Simulation summary

Crystal & Symmetry & Method & Remark & Result \\
\hline
GaAlNP & #160 & HSE06 & - & cell volume per atom 15.5 Å³ per atom \\
TaNiCuZn & F-43m & PET-OMat-S (machine-learned potential) & without LO-TO splitting & highest Γ-point phonon frequency 205 cm-1 \\
Zr4NiGe & I422 & MACE-MPA-0 (machine-learned potential) & - & compression modulus 111 GPa \\
CaZn₄S₅ & #119 & LDA & - & E_f -1.07 eV/atom \\